{"compound": "As₂CoLaNi", "space_group": "I4̄m2", "method": "GGA-PBEsol", "density of states within about 0.2 eV of the Fermi level [states/eV per atom]": 0.908, "spin polarisation near the Fermi level [%]": -41.24, "shear modulus (Hill average) [GPa]": 43.12, "Young's modulus (Hill average) [GPa]": 114.8, "elastic constant C11 [GPa]": 218.1, "elastic constant C12 [GPa]": 64.27}
{"compound": "InIrOsTi", "space_group": "F4̄3m", "method": "r²SCAN", "density of states within about 0.2 eV of the Fermi level [states/eV per atom]": 0.200, "mean Fermi velocity [10⁵ m/s]": 1.642, "shear modulus (Hill average) [GPa]": 114.5, "Young's modulus (Hill average) [GPa]": 296.1, "elastic constant C11 [GPa]": 364.4, "elastic constant C12 [GPa]": 174.8}
{"compound": "Ag₄SbSn", "space_group": "P4/mmm", "system": "+1.5% biaxial strain in the (110) plane, other dimensions held", "method": "r²SCAN", "density of states within about 0.2 eV of the Fermi level [states/eV per atom]": 0.345, "energy relative to the unstrained cell [meV/atom]": 5.037, "mean in-plane stress, positive in tension [GPa]": 2.472}
{"compound": "ditantalum silicide", "space_group": "P3̄m1", "system": "-2% biaxial strain in the (10-10) plane", "method": "DFT-LDA", "density of states within about 0.2 eV of the Fermi level [states/eV per atom]": 0.432, "mean Fermi velocity [10⁵ m/s]": 5.108}
{"compound": "Ti3S3Se2Te", "space_group": "P3m1", "method": "rVV10+SOC", "density of states within about 0.2 eV of the Fermi level [states/eV per atom]": 0.715}
{"compound": "CoFe₂Mn₃", "space_group": "P2/m", "method": "HSE", "remark": "not the ground state; doubtful", "density of states within about 0.2 eV of the Fermi level [states/eV per atom]": 0.754}
{"compound": "Ge₃SiTiV", "space_group": "C2", "method": "GGA-PBEsol", "density of states within about 0.2 eV of the Fermi level [states/eV per atom]": 0.400, "shear modulus (Hill average) [GPa]": 105.7, "Young's modulus (Hill average) [GPa]": 254.7, "Drude plasma energy (mean over directions) [eV]": 3.718, "resistivity times mean free path, ρλ (mean over directions) [10⁻¹⁶ Ω m²]": 19.17, "Poisson's ratio (Hill average)": 0.205}
{"compound": "GaAl3As4", "space_group": "P-3m1", "method": "HSE", "density of states within about 0.2 eV of the Fermi level [states/eV per atom]": 0.209}
{"compound": "C₂LaNY₂", "space_group": "P3̄m1", "system": "-2% biaxial strain in the (0001) plane", "method": "r2SCAN-L", "density of states within about 0.2 eV of the Fermi level [states/eV per atom]": 1.080, "energy relative to the unstrained cell [meV/atom]": 11.13, "mean in-plane stress, positive in tension [GPa]": -5.070}
{"compound": "NScZr", "space_group": "P6̄m2", "method": "rev-vdW-DF2", "density of states within about 0.2 eV of the Fermi level [states/eV per atom]": 0.370}
{"compound": "PtSeTe", "space_group": "P3̄m1", "system": "-2.25% uniaxial strain along [1-100], other dimensions held", "method": "vdW-DF-cx", "density of states within about 0.2 eV of the Fermi level [states/eV per atom]": 0.415}
{"compound": "MgZrRuAu", "space_group": "P4mm", "method": "TM", "density of states within about 0.2 eV of the Fermi level [states/eV per atom]": 0.546, "mean Fermi velocity [10⁵ m/s]": 4.144}
{"compound": "SnTe3", "space_group": "P4/mmm", "method": "GGA-PBEsol", "remark": "doubtful", "density of states within about 0.2 eV of the Fermi level [states/eV per atom]": 0.519, "mean Fermi velocity [10⁵ m/s]": 9.366}
{"compound": "MoZnAl2", "space_group": "I-4m2", "method": "PBEsol+SOC", "density of states within about 0.2 eV of the Fermi level [states/eV per atom]": 0.137}
{"compound": "S₅SeV₃", "space_group": "P3m1", "method": "rVV10", "density of states within about 0.2 eV of the Fermi level [states/eV per atom]": 0.466, "spin polarisation near the Fermi level [%]": -62.91, "shear modulus (Hill average) [GPa]": 27.17, "Young's modulus (Hill average) [GPa]": 68.78, "elastic constant C11 [GPa]": 161.4, "elastic constant C12 [GPa]": 51.48}
{"compound": "TaNbP2", "space_group": "Pmm2", "system": "-1.5% biaxial strain in the (010) plane", "method": "HSE", "density of states within about 0.2 eV of the Fermi level [states/eV per atom]": 0.075, "energy relative to the unstrained cell [meV/atom]": 8.177, "mean in-plane stress, positive in tension [GPa]": -5.726}
{"compound": "MgScIrCu", "space_group": "F-43m", "method": "r²SCAN", "density of states within about 0.2 eV of the Fermi level [states/eV per atom]": 0.506, "mean Fermi velocity [10⁵ m/s]": 5.378, "Drude plasma energy (mean over directions) [eV]": 5.501, "resistivity times mean free path, ρλ (mean over directions) [10⁻¹⁶ Ω m²]": 10.74}
{"compound": "FeMn₃", "space_group": "Pm3̄m", "method": "r2SCAN+rVV10", "density of states within about 0.2 eV of the Fermi level [states/eV per atom]": 1.411, "mean Fermi velocity [10⁵ m/s]": 3.195}
{"compound": "HfSSe₃W", "space_group": "P3m1", "method": "r2SCAN+rVV10", "density of states within about 0.2 eV of the Fermi level [states/eV per atom]": 0.200}
{"compound": "CuLaNiSi₂", "space_group": "I4̄m2", "method": "BLYP", "density of states within about 0.2 eV of the Fermi level [states/eV per atom]": 0.472}
{"compound": "AlCuNiTi", "space_group": "F4̄3m", "method": "DFT-LDA", "density of states within about 0.2 eV of the Fermi level [states/eV per atom]": 0.518, "mean Fermi velocity [10⁵ m/s]": 3.148}
{"compound": "ScV₅", "space_group": "Cmmm", "method": "MVS", "density of states within about 0.2 eV of the Fermi level [states/eV per atom]": 1.510}
{"compound": "IrRuW₂", "space_group": "Cmmm", "method": "GGA-PBEsol", "density of states within about 0.2 eV of the Fermi level [states/eV per atom]": 0.758, "mean Fermi velocity [10⁵ m/s]": 5.571, "shear modulus (Hill average) [GPa]": 173.8, "Young's modulus (Hill average) [GPa]": 447.3, "Poisson's ratio (Hill average)": 0.287, "longitudinal speed of sound in a polycrystal [km/s]": 5.574}
{"compound": "tungsten diboride", "space_group": "R3̄m", "method": "rSCAN", "density of states within about 0.2 eV of the Fermi level [states/eV per atom]": 0.287}
{"compound": "C₃Ge₂Pb₅", "space_group": "I4̄m2", "method": "DFT-LDA", "remark": "doubtful", "density of states within about 0.2 eV of the Fermi level [states/eV per atom]": 0.158}
{"compound": "ordered Hf₀.₇₅Zr₀.₂₅N", "space_group": "Pmmm", "method": "HSE", "density of states within about 0.2 eV of the Fermi level [states/eV per atom]": 0.252}
{"compound": "L11 PtCu", "space_group": "R-3m", "system": "at 6 GPa", "method": "TM", "density of states within about 0.2 eV of the Fermi level [states/eV per atom]": 0.408, "mean Fermi velocity [10⁵ m/s]": 7.668}
{"compound": "CaCu₄In", "space_group": "F4̄3m", "system": "+1.5% uniaxial strain along [001]", "method": "r²SCAN", "density of states within about 0.2 eV of the Fermi level [states/eV per atom]": 0.453, "energy relative to the unstrained cell [meV/atom]": 1.088, "uniaxial stress, positive in tension [GPa]": 1.448}
{"compound": "NTi₂Zn MAX phase", "system": "+2% biaxial strain in the (0001) plane", "method": "WC", "density of states within about 0.2 eV of the Fermi level [states/eV per atom]": 0.485}
{"compound": "V4FeW3", "space_group": "Im-3m", "system": "+1.8% shear strain between [110] and [001]", "method": "r2SCAN+rVV10", "density of states within about 0.2 eV of the Fermi level [states/eV per atom]": 0.471}
{"compound": "AuRhIn2", "space_group": "P4/mmm", "system": "on the lattice of IrRhIn2", "method": "GGA-PBEsol", "density of states within about 0.2 eV of the Fermi level [states/eV per atom]": 0.380, "mean Fermi velocity [10⁵ m/s]": 7.811, "Drude plasma energy (mean over directions) [eV]": 6.595, "Drude plasma energy (in the basal plane) [eV]": 7.036, "Drude plasma energy (along c) [eV]": 5.609, "resistivity times mean free path, ρλ (mean over directions) [10⁻¹⁶ Ω m²]": 9.867}
{"compound": "PdSbZr₆", "space_group": "Pm3̄", "method": "DFT-LDA", "density of states within about 0.2 eV of the Fermi level [states/eV per atom]": 0.848}